Calculated properties

When Ti8AgAuIn6 (I4/mmm) is calculated with mBEEF (remark: doubtful: it includes the strain energy of another functional's geometry), the E_f is -0.28 eV atom⁻¹.
We ran DFT (PBEsol) on PdPtCo2 (P4/mmm, No. 123) (+1% axial strain along [001] at fixed cross-section) (remark: doubtful) and found that its magnetocrystalline anisotropy energy (positive for an easy axis) is 0.353 meV atom⁻¹ and its K_u is 4.375 MJ/m³.
When Al6Ga2Ru (P-62m, No. 189) is calculated with HSE06 hybrid DFT, the calculated bandgap is 0.00 eV.
We ran PET-OMAD-S (machine-learned potential) on BeSnPSb (Cc) (on the lattice of BeSnPAs) and found that its bulk modulus B_0 is 97 GPa.
When Ag7In (Fmmm) is calculated with r2SCAN meta-GGA, the volume is 17.8 A^3/atom.
When HCoOCl (P6_3mc, No. 186) (↑↑ spin arrangement) is calculated with DFT (PBEsol), the volume is 12.0 A^3/atom.
We ran HSE06+D3(BJ) on C12H12Br2Cl2AuN2 (P-1, No. 2) (uniaxial strain ε = +1.2% along [100]) and found that its calculated bandgap is 0.00 eV.
We ran r2SCAN meta-GGA on Sn2SiSe3S (Cm, No. 8) (ordered, space group Cm, 39% unlike pairs) and found that its E_f is -0.45 eV atom⁻¹.
We ran SevenNet-0 (machine-learned potential) on Pt5La2Si2 (P4/mmm, No. 123) and found that its bulk modulus B_0 is 132 GPa.
We ran DFT (PBEsol) on Zr2HfCu3 (P4/mmm) and found that its E_f is -0.11 eV atom⁻¹.
When Sn5SSe3Te (R3m, No. 160) is calculated with PET-OMat-S (machine-learned potential), the volume is 28.3 A^3/atom.
When SnMgF6 (P312, No. 149) is calculated with DFT (PBEsol), the frequency of the lowest Γ-point optical mode (negative values denote imaginary frequencies) is 123.2 cm-1, the average ε_∞ is 2.191, the orientationally averaged refractive index in the long-wavelength limit is 1.480 and the extraordinary minus ordinary refractive index is 0.007.
We ran DFT-LDA on Pt2VLi (P4/mmm, No. 123) and found that its E_f is -0.57 eV atom⁻¹.
We ran HSE06 hybrid DFT on Bi2SbS4 (Imma) (-1% uniaxial strain along [100]) and found that its volume is 26.3 A^3/atom.
We ran DFT (PBEsol) on inverse Heusler CoMn2Si and found that its E_f is -0.40 eV atom⁻¹.
When UNBr (P4/nmm, No. 129) is calculated with r2SCAN+D3(BJ), the maximum spin magnetic moment on a single atom is 1.615 μB.
We ran r2SCAN meta-GGA on InAl5As4P2 (P3m1) (at 4 GPa) and found that its volume is 21.9 A^3/atom.
When Ir3CeB (Pm-3m, No. 221) (-0.8% isotropic strain within the (001) plane) is calculated with r2SCAN meta-GGA, the total magnetic moment per atom is 0.05 μ_B/atom.
When Au2PSe (R-3m, No. 166) is calculated with PET-MAD-S 1.6 (machine-learned potential), the frequency of the lowest Γ-point optical mode (negative values denote imaginary frequencies) is -115.5 cm-1.
When AlBiBr6 (R-3, No. 148) is calculated with r2SCAN meta-GGA, the crystallographic density D_x is 5.023 g/cc, the avg. NN distance r_NN is 2.563 Å, the lattice parameter a is 6.692 Å, the unit cell dimension c is 18.29 Å and the average first-shell bond length around the Br site is 2.516 Å.
We ran r2SCAN meta-GGA on CaBaSbBr (R-3m, No. 166) and found that its arithmetic mean of the Voigt and Reuss shear moduli is 13.99 GPa, its Young's modulus (Voigt–Reuss–Hill average) is 36.32 GPa, its stiffness matrix element C11 is 48.36 GPa, its stiffness matrix element C12 is 25.91 GPa and its stiffness matrix element C13 is 21.14 GPa.
When Sn2ZnMgAs4 (Aem2, No. 39) is calculated with r2SCAN meta-GGA, the relative energy E_rel (reference: I-4 ordering) is 24.11 meV atom⁻¹.
When Cu2Ni3Sn2 (C2/m) (at 3 GPa) is calculated with vdW-DF2, the calculated bandgap is 0.00 eV.
When Co4SiGe (Pmn2_1, No. 31) is calculated with r2SCAN meta-GGA, the volume is 10.9 A^3/atom.
We ran HSE06 hybrid DFT on Zr2La2S7 (Fd-3m, No. 227) and found that its calculated bandgap is 2.31 eV.
We ran HSE06 hybrid DFT on TiRuAl2 (F-43m) (+1.5% biaxial strain in the (111) plane) and found that its electron effective mass m* is 0.39 m₀.
We ran HSE06 hybrid DFT on Mg2Ti2Ir2InAl (P-4m2) (+0.5% biaxial strain in the (001) plane) and found that its volume is 15.7 A^3/atom.
We ran RPA@r2SCAN on Al2NiPt (I-4m2, No. 119) and found that its E_f is -0.76 eV atom⁻¹.
When PtNi3 (P6_3/mmc, No. 194) (in the Ni3Fe lattice) is calculated with r2SCAN meta-GGA, the total magnetic moment per atom is 0.65 μ_B/atom. Experiment gives unstrained Ni0.75Pt0.25 (alloy) a saturation moment per atom of 0.44 μB.
When PbPd7As2 (I4/mmm, No. 139) is calculated with r2SCAN meta-GGA, the reflectance (589 nm) is 58.74 %, the n at 589 nm is 2.416, the absorption index k at 589 nm is 3.428, the n at 193 nm is 1.533 and the absorption index k at 193 nm is 1.517.
We ran HSE06 hybrid DFT on Ta2Ba3O3S4 (P6_3, No. 173) and found that its calculated bandgap is 0.00 eV.
We ran DFT-LDA on rhombohedral Al4C3 (R-3m, No. 166) (+1.12% shear deformation between [0001] and [11-20]) (remark: doubtful) and found that its electron effective mass m* is 0.35 m₀.